DFT results

Within HSE06 ΔSCF on r2SCAN+rVV10 geometries, a surface Ti atom (bonded to 5 O, and to O of the adsorbate; 1.6 Å below the adsorbate-free surface's top heavy atom) beside intact adsorbed EtOH on hydroxylated anatase TiO2(001) at a terminal OH coverage of 4.7 nm⁻² (coverage 0.78 per nm²) (remark: the real surface's full reconstruction is left out; less sure for a transition metal in a compound) is found to have a ΔEB(Ti 2p3/2) relative to the substrate line of 0.02 eV.

Within r2SCAN ΔSCF on r2SCAN+rVV10 geometries, a Ti atom (bonded to 4 F, and to N of the surface) of intact adsorbed TiF4 on clean (100) surface of TiN (coverage 0.86 per nm²) (remark: not checked against measurements; less sure for a transition metal in a compound) is found to have a Ti 2p3/2 BE shift from Ti with 4 bonded F neighbors in TiF4 vapor (WF of the adsorbate-free surface added) of -9.23 eV, a titanium 2p3/2 chemical shift (initial-state part, relative to titanium bonded to 4 F in TiF4 vapour, after adding the work function of the surface without adsorbates) of -3.42 eV and a final-state (FS) term of the Ti 2p3/2 CLS (ref. Ti bound to 4 F in TiF4 gas, adsorbate-free surface WF added) of -5.81 eV.

Within PBEsol ΔSCF on r2SCAN+rVV10 geometries, a surface Ti atom (bonded to 5 Si, and to Br of the adsorbate; 0.1 Å above the adsorbate-free surface's top heavy atom) beside adsorbed atomic Br on bare C54-TiSi2(001) (coverage 0.64 per nm²) (remark: its lab check passed, but had no case like this; the thin slab distorts; the surface is metastable, as it has a lower form; includes a rearrangement of the slab; a bond of the surface opens) is found to have a ΔEB(Ti 2p3/2) relative to the substrate line of 0.76 eV.

A Ti atom (bonded to 4 Br, and to 4 Mo of the surface) of intact adsorbed TiBr4 on bare Mo(110) (coverage 0.89 per nm²) was studied in r2SCAN ΔSCF on r2SCAN+rVV10 geometries (remark: not checked against measurements; partly dissociated, with a bond stretched by over 18%; at best metastable, as a reacted form is lower; less sure for a transition metal in a compound), where its Ti 2p3/2 BE shift from Ti with 4 bonded Br neighbors in TiBr4 vapor (WF of the adsorbate-free surface added) equals -5.61 eV, its titanium 2p3/2 chemical shift (initial-state part, relative to titanium bonded to 4 Br in TiBr4 vapour, after adding the work function of the surface without adsorbates) equals -2.32 eV and its final-state (FS) term of the Ti 2p3/2 CLS (ref. Ti bound to 4 Br in TiBr4 gas, adsorbate-free surface WF added) equals -3.29 eV.

Within r2SCAN ΔSCF on r2SCAN+rVV10 geometries, a Ti atom (in I2Ti; bonded to 2 I, and to 2 O of the surface) of the adsorbed product of the step O-H* + O-TiI3* → (O)2TiI2* + HI (earlier: TiI4 binds at O-H and loses I as HI) on amorphous SiO2 with 4.1 OH per nm² (coverage 0.69 per nm²) (remark: not checked against measurements; one small patch, and a learned potential made the glass; the surface is metastable, as it has a lower form; the product may have lower forms; less sure for a transition metal in a compound) is found to have a core-level Ti 2p3/2 binding-energy shift (relative to Ti bonded to 4 I in gaseous titanium tetraiodide) of 0.23 eV, an initial-state part of the Ti 2p3/2 shift (relative to Ti bonded to 4 I in gaseous titanium tetraiodide) of 0.26 eV and a final-state (screening) part of the Ti 2p3/2 shift (relative to Ti bonded to 4 I in gaseous titanium tetraiodide) of -0.03 eV.

A Ti atom (bonded to 4 Cl, and to O and F of the surface) of intact adsorbed TiCl4 on amorphous HfO2 surface at a coverage of 6.7 F atoms per nm² (coverage 0.84 per nm²) was studied in PBEsol ΔSCF on r2SCAN+rVV10 geometries (remark: not checked against measurements; one small patch, and a learned potential made the glass; the surface is metastable, as it has a lower form; a bond of the surface opens; less sure, as electrons probably drifted into a level that the hole pulls down; less sure for a transition metal in a compound), where its Ti 2p3/2 BE shift from Ti with 4 bonded Cl neighbors in TiCl4 vapor equals -1.39 eV.

A Ti atom (bonded to 4 Cl, and to Ge of the surface) of intact adsorbed TiCl4 on unpassivated germanium (100) in the p(2×2) tilted-dimer structure (coverage 0.78 per nm²) was studied in HSE06 ΔSCF on r2SCAN+rVV10 geometries (remark: not checked against measurements; less sure, as electrons probably drifted into a level that the hole pulls down; less sure for a transition metal in a compound), where its Ti 2p3/2 BE shift from Ti with 4 bonded Cl neighbors in TiCl4 vapor equals -4.21 eV.

A Ti atom (in Cl3Ti; bonded to 3 Cl, and to 2 Co of the surface) of the adsorbed product of the step TiCl4 → TiCl3* + Cl* on Co(0001) (clean surface) (coverage 1.19 per nm²) was studied in RPBE ΔSCF on r2SCAN+rVV10 geometries (remark: not checked against measurements; the product may have lower forms; about the mean of a spin-split line; less sure for a transition metal in a compound), where its Ti 2p3/2 BE shift from Ti with 4 bonded Cl neighbors in TiCl4 vapor (WF of the adsorbate-free surface added) equals -5.14 eV.

Within r2SCAN ΔSCF on r2SCAN+rVV10 geometries, a Ti atom (bonded to 4 O, and to Si of the surface) of intact adsorbed Ti(OiPr)4 on clean NiSi(010) slab (Miller indices referred to the Pnma cell with b shortest) (coverage 0.44 per nm²) (remark: not checked against measurements; the thin slab distorts; the surface is metastable, as it has a lower form; partly dissociated, with a bond stretched by over 18%; less sure for a transition metal in a compound) is found to have a core-level Ti 2p3/2 binding-energy shift (relative to Ti bonded to 4 O in gaseous Ti(OiPr)4, after adding the adsorbate-free surface's work function) of -1.81 eV, an initial-state part of the Ti 2p3/2 shift (relative to Ti bonded to 4 O in gaseous Ti(OiPr)4, after adding the adsorbate-free surface's work function) of 1.93 eV and a final-state (screening) part of the Ti 2p3/2 shift (relative to Ti bonded to 4 O in gaseous Ti(OiPr)4, after adding the adsorbate-free surface's work function) of -3.74 eV.